First-principles data

| Formula | Symmetry | Functional | Theoretical difference between the lowest direct and fundamental band gaps (E_dir − Eg) in DD-RSH-CAM [eV] |
|---|---|---|---|
| Ca₃PbS₄ | I4/mmm | DD-RSH-CAM with spin-orbit coupling | 0.00 |
| GaSi4As | P212121 | DD-RSH-CAM with spin-orbit coupling | 0.31 |
| CsNaCaI₃Br | Pmc2₁ | DD-RSH-CAM with spin-orbit coupling | 0.00 |
| Na₃Li₃As₂ | Cmce | DD-RSH-CAM with spin-orbit coupling | 0.00 |
| ZnGeN₂ (zinc germanium nitride) | P4̄m2 | DD-RSH-CAM with spin-orbit coupling | 0.00 |
| ThSn₆Ru₄Te₆ | R3̄ | DD-RSH-CAM with spin-orbit coupling | 0.44 |
| Zn₁₀Ni₃O₁₆ | C2/m | DD-RSH-CAM with spin-orbit coupling | 0.00 |
| Sr₂Hf₃O₈ | C2/m | DD-RSH-CAM with spin-orbit coupling | 0.18 |
| 2H-molybdenum disulphide | - | DD-RSH-CAM with spin-orbit coupling | 0.55 |
| wurtzite-derived beryllium silicon nitride | - | DD-RSH-CAM | 0.17 |
| Ag₂In₄Se₇ | C2 | DD-RSH-CAM with spin-orbit coupling | 0.00 |
| Rb2TeS2 | Cmc21 | DD-RSH-CAM with spin-orbit coupling | 0.05 |